formula; space group; case; theory; remark; result
Cl-terminated Si₀.₅Ge₀.₅(100)-(2×1) with one Cl per dimer atom; -; etch step Cl2(g) → Cl (held as an anion, near the surface but with no covalent bond to it) + Cl (on a further Ge and a further Si), with the surface's Ge-Si parted (the first reaction of Cl2 near the Si-Ge back bond of (*Ge)2(*GeCl)SiCl), near the site: one Ge that starts bonded to Si at 2.38, Ge at 2.44, Ge at 2.44 and Ge at 2.45 Å, 1.22 nm² cell; HSE06-D3(BJ)//r2SCAN+rVV10; "r2SCAN+rVV10 missed its lab check on barriers; another bond may react more easily; one random arrangement of the alloy"; "activation barrier (from the adsorbed state) 0.69 eV; transition-state energy (relative to the separated reactants) 0.48 eV; reverse barrier 0.54 eV; overall barrier (largest rise from any state to a later one) 0.69 eV"
one C atom on free-standing monolayer 1H-MoS2 with one S vacancy in the upper face; -; -; r2SCAN+rVV10; "r2SCAN+rVV10 missed the one such barrier measured; bonds of the sheet break open; new bonds form within the sheet; a lower site may be missing; only between two bound sites, not for getting free"; "barrier to pass through the sheet from where it lands (from above) 4.42 eV; barrier to pass through the sheet from where it lands (from below) 0.83 eV"
aqueous conversion of [Zr(C6H12NO3)(OH)(H2O)] (distorted octahedral, singlet, ligand bound by 3 alcohol O and 1 amine N) to [Zr(C6H12NO3)(OH)] (trigonal bipyramidal, singlet, ligand bound by 3 alcohol O and 1 amine N); -; "balanced by liquid water; ligand, in any protonation state: triethanolamine"; LC-ωPBE-D3(BJ)/SMD//B3LYP-D4 with no outer waters; not checked against measurements; standard Gibbs energy change at 25 °C -8.9 kJ/mol
hydroxylated w-ZnO(101̄0), 3.0 OH_t + 3.0 OH_b + 3.0 H₂O per nm²; -; "C atom (in C9H24HfN3; bonded to 3 H and C; one of 3 alike) of the adsorbed product of the step O-H* + Hf(NEtMe)4 → O-Hf(NEtMe)3* + HNEtMe, adsorbed at an areal density of 0.75/nm²"; PBEsol ΔSCF on r2SCAN+rVV10 geometries; "not checked against measurements; the product may have lower forms"; core-level C 1s binding-energy shift (relative to C bonded to 3 H and C in gaseous Hf(NEtMe)4) -1.05 eV
HfF4 adsorbed on Hf/N-terminated HfN(100); -; -; RPBE//rev-vdW-DF2; the same calculation in rev-vdW-DF2 missed its lab check; "adsorption energy (negative if bound) -2.07 eV; formation energy (against Hf(s), HF(g) and H2(g)) -8.52 eV"
α-cristobalite SiO₂(101) slab with 4.9 single Si–OH groups per square nanometer of surface; -; "reaction O-AlMeCl* + H → O-AlCl(CH2)* + H2 (hydrogen abstraction by a radical; following O-H* + AlMe2Cl → O-AlMeCl* + CH4; the grafted Al is bonded to one O and one OH of the surface), computational cell spanning 1.63 nm^2"; transition-state theory on RPBE//r2SCAN+rVV10; not checked against measurements; "log10 of the rate of crossing the barrier in s⁻¹ (from the gas at 1 Torr, per free site, 100 °C) 2.1; log10 of the rate of crossing the barrier in s⁻¹ (from the gas at 1 Torr, per free site, 200 °C) 2.5; log10 of the rate of crossing the barrier in s⁻¹ (from the gas at 1 Torr, per free site, 300 °C) 2.8; log10 of the rate of crossing the barrier in s⁻¹ (from the gas at 1 Torr, per free site, 400 °C) 3.0"
(0001)-oriented β-Si₃N₄ with 6.0 NH₂ and 6.0 NH surface species per nm²; -; band of the antisymmetric N-H stretch of NH2 bonded to Si (one mode per cell) at the reacting site after the step N-H* + HfI4 → N-HfI3* + HI, slab model with a cell area of 1.5 nm²; PBEsol; the product may have lower forms; mean length of the stretching bonds 1.022 Å
the aqueous cleavage of the Si-C bond of Si(OH)F2-CH3 (a cluster model of a low-k organosilicate) by F⁻ with NH4⁺; -; 3 further explicit waters, etchant at 1 mol/L, its parts already together, associative path; ωB97M-V/SMD//B3LYP-D4; this method missed its lab check; "electronic energy of the reactant complex relative to the separated reactants -39.4 kJ/mol; electronic energy of the first transition state relative to the separated reactants (Si-F forms) -34.8 kJ/mol; electronic energy of the first intermediate relative to the separated reactants (adduct) -58.4 kJ/mol; electronic energy of the second transition state relative to the separated reactants (Si-O forms and 2 H transfers) 55.4 kJ/mol; electronic energy of the second intermediate relative to the separated reactants (adduct) 49.5 kJ/mol; electronic energy of the third transition state relative to the separated reactants (2 H transfers) 57.0 kJ/mol"
reaction [Rh(H₂O)₆]³⁺ + NO₃⁻ ⇌ [Rh(NO₃)(H₂O)₅]²⁺ + H₂O in aqueous solution; -; ligand, in any protonation state: nitrate; ωB97M-V/SMD//B3LYP-D4 with 12 explicit outer waters; "this method missed its lab check; the method's mean absolute error on like measurements is 2.5 log units"; "log10 of the binding constant at 25 °C 0.7; standard Gibbs energy of reaction at 25 °C -3.9 kJ/mol"
the gas-phase abstraction Ru(EtCp)2 + F → Ru(cyclo[C(CH2CH2)CHCHCHCH])(EtCp) + HF; -; -; PBE0-D3(BJ)//ωB97X-D3(BJ); the same calculation in ωB97M-V missed its lab check on transition metals' reaction enthalpies; reaction enthalpy at 298 K -141.6 kJ/mol
SiO2 on the polar faces of 4H-SiC; -; "Si atom (bonded to 2 O at 1.59 to 1.67 Å, 1 C at 2.02 Å and 1 Si at 2.63 Å; 1.4 Å from the defect's centre; 1.5 Å into the amorphous SiO2 from the interface at the C face (000-1) of 4H-SiC) at an O vacancy (charge 0; 2.5 Å into the amorphous SiO2 from the interface at the C face (000-1) of 4H-SiC) in a stack"; PBEsol ΔSCF on HSE06 geometries; "atoms' shifts narrowly missed their lab check; one small model of the interface; the frozen core made Si's shifts 12% too large in test molecules; includes this model's interface dipole"; "core-level Si 2p binding-energy shift (relative to the mean line inside the 4H-SiC without the defect) 1.40 eV; initial-state part of the Si 2p shift (relative to the mean line inside the 4H-SiC without the defect) 0.98 eV; final-state (screening) part of the Si 2p shift (relative to the mean line inside the 4H-SiC without the defect) 0.42 eV"
Si(100)-(2×1) with one OH and one H coadsorbed on each dimer in a non-alternating arrangement along the row; -; "C atom (in a molecule with no bond to the surface; bonded to H and 2 N; C-N 1.32 to 1.35 Å) of intact adsorbed 1,2,4-triazole, adsorbed at an areal density of 0.85/nm²"; PBEsol ΔSCF on r2SCAN+rVV10 geometries; the surface is metastable, as it has a lower form; core-level C 1s binding energy (from the vacuum level of the adsorbate-free surface, calibrated to one measured line) 291.01 eV
adsorbate-free Ru(0001); -; "band of the C-C stretch of CH bonded to two C and Ru (mixed with the bend of CH bonded to two C and Ru; the 2nd highest in wavenumber of 4 such; one mode per cell) at the reacting site after the step C5H5* → C5H4* + H* (earlier: Cp is adsorbed alone), slab model with a cell area of 1.0 nm²"; r2SCAN+rVV10; "such values missed their lab check in r2SCAN+rVV10; the product may have lower forms"; harmonic wavenumber 1087 cm-1
aluminum substituting for gallium near the interface of amorphous Al₂O₃ on amorphous InGaZnO₄; -; site in the amorphous InGaZnO₄ film, 2.2 Å off interface 1, CN = 5 (O); r2SCAN; "one site in one model; includes a wider rearrangement of the stack; involves a charge at which the stack's own anions bond to each other; the same calculation in HSE06 missed its lab check"; transition level above valence band of amorphous InGaZnO4 (+2/0) 0.44 eV
single He atom inserted into amorphous Ta₂N; -; averaged over supercells, no ZPE correction; PBEsol on rescaled r2SCAN geometries; "not checked against measurements; a cell of the glass isn't fully settled; a most stable site has a host atom moved to another place, and a lower one may have been missed; a learned potential made the glass"; solution energy at the most stable site (per atom, from He gas) 1.32 eV
3C-SiC; F-43m; interstitial Co, charge -1, no free-carrier scattering, 1e20 defects/cm³; PBEsol (partly with r2SCAN force constants) + T-matrix and Boltzmann transport; "the same calculation in r2SCAN missed its lab check on dopants that give free carriers; the defect's scattering is probably a little low; may not be converged in the phonon mesh"; "reduction of the lattice thermal conductivity at 300 K 56 %; added thermal resistivity at 300 K 2.7 m K/kW"
hydroxylated monoclinic ZrO2(001), with 7.5 bridging OH per nm²; -; etch step *Zr + *OH + HCl(g) + H2O(g) → *Zr-Cl + H2O(g) + H2O(g) (HCl turning OH into H2O, with H2O as the proton's relay), 1.07 nm² cell; r2SCAN+rVV10; -; zero-point correction to the reaction energy (from the separated reactants to the separated products) 0.05 eV
the gas-phase abstraction W(CH3)6 + Cl → W(CH2)(CH3)5 + HCl; -; -; PW6B95-D3(BJ) on a saddle from the learned potential OrbMol-v2; "not checked against measurements; DFT didn't confirm this saddle"; transition-state electronic energy relative to the separated reactants (doublet path) -35.5 kJ/mol
(Zn, Hf)-codoped w-AlN with Zn on 8.33% and Hf on 8.33% of cation sites; -; (0001) epitaxial film, -2% biaxial strain, alloy modeled by one Al₄₀Zn₄Hf₄N₄₈ SQS, polarization reversal of 48 formula units along the lowest path found without constraints; r2SCAN+rVV10; -; "volume per cation site (at the transition state) 21.53 Å³; c/a ratio (at the transition state) 1.672; computed band gap (at the transition state) 2.7 eV"
amorphous In-Ga oxide (In:Ga = 3:1); -; "O atom (neighbours In at 2.11 Å (which has 6 O), In at 2.11 Å (6 O), In at 2.18 Å (6 O), In at 2.50 Å (5 O); 2.36 Å from the defect) at interstitial H (charge -1; as H on metal; nearest metals In at 1.8 Å, In at 2.3 Å, Ga at 2.4 Å, Ga at 2.6 Å and Ga at 2.9 Å)"; HSE06 on r2SCAN geometries; "such values missed their lab check; a learned potential made the glass; it may ionize in a larger cell; usually not the lowest form at this charge"; "quadrupole coupling C_Q of ¹⁷O 3.81 MHz; field-gradient asymmetry η 0.86"
WSi2; I4/mmm; Pd on Si's site; r2SCAN; "not checked against measurements; may not be converged with the cell's size"; solution energy (against bulk Pd and bulk Si) 1.93 eV
W; Im-3m; randomly placed Ti atoms on W sites, 6.0 per 100 lattice sites, atoms at rest, averaged over directions; r2SCAN + Kubo-Greenwood on PBEsol geometries; "the extrapolation to zero broadening is over 20% unsure; spin-orbit coupling, which is left out, would probably raise it"; "residual resistivity 7.2 μΩ cm; residual resistivity per defect concentration 1.2 μΩ cm per % of sites"
adsorbed Re cluster of size n = 5 on an isolated MoS₂ monolayer with a 1/16 fraction of S vacancies in its top S plane; -; no reaction with the surface; rev-vdW-DF2; "the same calculation in r2SCAN+rVV10 missed its lab check; rests on an intact structure that is metastable against reacting with the surface; the flat form isn't level"; energy of the heaped or upright form less the flat-lying form -2.04 eV
the aqueous reaction HOCl + SiH2(OH)(SbH2) → HCl + SiH2(OH)(OSbH2); -; undissociated molecules at 1 mol/L in pure water, no explicit solvent; LC-ωPBE-D3(BJ)/SMD//B3LYP-D4; checked against only a few measurements; Gibbs energy of reaction at 25 °C -336.3 kJ/mol
bare Ge(111)-(2×2) surface with adatoms; -; "reaction H2Se(g) → SeH* + H* (dissociative adsorption; SeH goes to the Ge adatom and H to the Ge rest atom) at an adatom and the nearest rest atom (bare Ge and bare Ge), 1.66 nm² simulation cell"; rev-vdW-DF2//r2SCAN+rVV10; r2SCAN+rVV10 missed its lab check on barriers; "activation barrier (from the adsorbed state) 0.08 eV; transition-state energy (relative to the separated reactants) -0.23 eV; reverse barrier 0.81 eV; overall barrier (largest rise from any state to a later one) 0.08 eV"
antipolar o-ZrO₂ (Pbca) with Ce substituted at 12.5% of the cation sites; -; epitaxially strained to the (111) plane of the polar phase at +2% biaxial strain, in its own lowest-energy orientation, single Zr₂₈Ce₄O₆₄ SQS; r2SCAN+rVV10; not checked against measurements; energy relative to the polar Pca21 film 6.9 meV per formula unit
the reaction Mo(PhMe)2* → Mo(cyclo[C(CH2)CHCHCHCHCH])(PhMe)* + H* on Mo(110) precovered with 9.1 NH per nm²; -; 1.75 nm² cell; rev-vdW-DF2; "this method missed its lab check on clean surfaces' barriers; the layer has a lower arrangement that the search missed; the barrier may be too high, as the path starts above the reactants' lowest state; the layer rearranges into a higher form than its reference, and a lower one may exist; any barrier to entering the layer is left out"; energy of the transition state relative to the gas-phase reactant -0.04 eV
amorphous In-Ga-Zn oxide (In:Ga:Zn = 1:2:1); -; O atom (neighbours Ga at 1.85 Å (which has 4 O), Ga at 1.92 Å (5 O), In at 2.06 Å (4 O)), defect-free, quenched sample 6, 1 eV broadening, energy scale calibrated to ZnO's measured peak; r2SCAN with half a core hole; "not checked against measurements; a learned potential made the glass"; "peak cross-section of the O K-edge absorption (1st of 4 peaks) 1.01 Mb; peak cross-section of the O K-edge absorption (2nd of 4 peaks) 1.28 Mb; peak cross-section of the O K-edge absorption (3rd of 4 peaks) 0.68 Mb; peak cross-section of the O K-edge absorption (4th of 4 peaks) 0.47 Mb"
the gas-phase silylation WOF4 + Si2Cl6 → WO(SiCl3)F3 + SiCl3F; -; -; PBE0-D3(BJ)//ωB97X-D3(BJ); not checked against measurements; activation enthalpy at 298 K (from separated reactants, singlet path) 161.6 kJ/mol
amorphous In-Ga-Zn-O (In:Ga:Zn = 2:1:3); -; "In atom (neighbours O at 2.10, 2.10, 2.11, 2.14 and 2.28 Å; nearest metal In at 3.11 Å; 2.84 Å from the defect) at an O vacancy (charge +2; the missing O was bonded to 2 In and 1 Zn; nearest metals Zn at 2.3 Å, In at 2.3 Å, In at 2.8 Å, In at 3.1 Å and In at 3.2 Å)"; r2SCAN; "not checked against measurements; a learned potential made the glass; without the cell's charged background, about 0.2 eV higher per unit of positive charge; with the core hole its sign may differ"; "initial-state In 1s binding-energy shift (relative to its element's mean in the defect-free film) 0.38 eV; initial-state In 1s binding-energy shift (relative to the same atom without the defect) 0.27 eV"
amorphous Ga-Zn oxide (Ga:Zn = 1:5); -; "O atom (bonded to 4 Zn; 2.80 Å from the defect) at interstitial H (charge +1; as a hydroxyl; nearest metals Zn at 2.4 Å, Zn at 2.4 Å, Zn at 2.5 Å, Zn at 2.6 Å and Zn at 2.8 Å)"; r2SCAN; "not checked against measurements; a learned potential made the glass; includes a lasting rearrangement of the glass; without the cell's charged background, about 0.2 eV higher per unit of positive charge; with the core hole its sign may differ"; "initial-state O 1s binding-energy shift (relative to its element's mean in the defect-free film) 0.00 eV; initial-state O 1s binding-energy shift (relative to the same atom without the defect) -0.19 eV"
bare Al(111); -; "reaction WF5* → WF4* + F* (further dissociation; following WF6 → WF5* + F*; the grafted W is bonded to four Al of the surface), 1.10 nm² cell"; transition-state theory on r2SCAN+rVV10; "not checked against measurements; the starting surface has a lower form"; log10 of the rate constant of crossing the barrier in s⁻¹ (from the start of the path, 100 °C) 11.9